First-principles data

Q: What does MACE-MPA-0 (machine-learned potential) give for Zr2Ta3C5 (space group R-3m) (-2.4% biaxial strain in the (0001) plane)?
A: The average volume per atom is 11.5 Å³ per atom.

Task: estimate the DFT-LDA result for tetragonal ordered InP₀.₅As₀.₅ (space group P4̄m2, #115).
Answer: average volume per atom 25.9 Å³ per atom